| compound | symmetry | system | method | remark | ⁵⁷Fe Fermi contact coupling [MHz] | ⁵⁷Fe dipolar hyperfine parameter A_dip (A∥ = A_iso + 2A_dip) [MHz] |
|---|---|---|---|---|---|---|
| gallium mononitride | - | Ca_Ga-Fe_Ga associate, charge -1, spin 5/2, about Cs symmetry, nucleus: Fe with 4 N at 1.89 to 2.00 Å, part of the defect and with the most spin | r2SCAN on HSE06 geometries | transition-metal guests' couplings missed their lab check; the orbital term is left out, and may be large | -10.7 | -0.31 |
| hexagonal La2O3 | P-3m1 | Fe on La's site, charge +2, spin 7/2, about Cs symmetry, nucleus: Fe with 4 O at 1.91 Å, part of the defect and with the most spin | HSE06 | transition-metal guests' couplings missed their lab check; the orbital term is left out, and may be large | -12.8 | -0.02 |
| wurtzite AlN | P63mc | Fe on Al's site, charge -1, spin 2, about Cs symmetry, nucleus: Fe with 4 N at 2.02 to 2.08 Å, part of the defect and with the most spin | HSE06 | transition-metal guests' couplings missed their lab check; the orbital term is left out, and may be large | -14.1 | 5.75 |
| zinc-blende Si0.5Ge0.5 | - | Fe_Si, an ordered alloy, charge -2, spin 2, about Td symmetry, nucleus: Fe with 4 Ge at 2.43 Å, part of the defect and with the most spin | r2SCAN on HSE06 geometries | transition-metal guests' couplings missed their lab check; the orbital term is left out, and may be large | -1.31 | 0.00 |
| monoclinic gallium sesquioxide | - | Ca_Ga-Fe_Ga associate, charge -1, spin 5/2, on the Ga site with 6 O at a mean 2.00 Å and the Ga site with 6 O at a mean 2.00 Å, about C1 symmetry, nucleus: Fe with 6 O at 1.88 to 2.13 Å, part of the defect and with the most spin | r2SCAN on HSE06 geometries | transition-metal guests' couplings missed their lab check; the orbital term is left out, and may be large | -16.6 | 0.09 |